Calculated properties

## vacuum-separated HfO2 (100) slab containing 8 cation planes and constructed from the tetragonal structure (space group P42/nmc), indexed with a = 3.6 Å, b = 3.6 Å, c = 5.2 Å, coverage of 4 H2O per 37 Å² on each surface
r2SCAN+rVV10 results
remark: not checked against measurements; it may have no barrier to the lower form; some molecules are loosely bound and turn easily; sensitive to the arrangement of H; only metastable; the k-mesh can miss a band edge
electron affinity (from the bulk band edge, face with the lower vacuum level): 2.14 eV

## unsupported (111) nanosheet comprising 10 cationic layers of orthorhombic Pca21-Hf0.5Zr0.5O2, polar c axis, alternating Hf/Zr planes, 1 × (F⁻ added to the positive face, O → F on the negative face) per 45 Å² surface cell
r2SCAN+rVV10 results
remark: not checked against measurements; the k-mesh can miss a band edge
electron affinity (from the bulk band edge, polarization's positive face): 3.27 eV
electron affinity (from the bulk band edge, polarization's negative face): 2.43 eV